VWS₄ in P6̄m2 by HSE06 hybrid DFT → maximum site-projected spin moment 1.127 μ_B
AlGaInSb₃ in P3m1, +4.5% shear strain between [1-100] and [0001] by DFT (PBE) → mean nearest-neighbour distance 2.718 Å, minimum distance from Ga to its nearest neighbors 2.704 Å, maximum first-shell bond length around gallium 2.742 Å
SnGe₂Se₃ in P3̄m1 by PET-MAD-S 1.6 (machine-learned potential) → formation energy from the elements -0.2 eV atom⁻¹
Bi₂PbPt₄Sb in Pmm2 by SevenNet-l3i5 (machine-learned potential) → formation energy from the elements -0.3 eV atom⁻¹
Ti₄SeS₇, 2D sheet, +0.75% uniaxial strain along a shortest lattice vector by GFN1-xTB (tight binding) (remark: doubtful: the cells may differ in a second way, such as a distortion that only some of them made, so their differences needn't come from the stated change) → energy difference ΔE with respect to the unstrained lattice 0.152 meV/atom, σ2D (uniaxial, tensile positive) 0.300 N/m
AlGa₄AsSb₄ in Cm by DFT-LDA (remark: doubtful: the gap is so narrow that the bands may be inverted) → directionally averaged hole effective mass (harmonic mean) 0.049 m₀
Zr₃HfO₈ in P4̄m2, +1.6% biaxial strain in the (001) plane by r2SCAN meta-GGA → effective mass of electrons 0.86 m₀
layered MnLi₂O₃ in C2/m by RPBE (remark: not the ground state) → magnetization M 0.5 μB/atom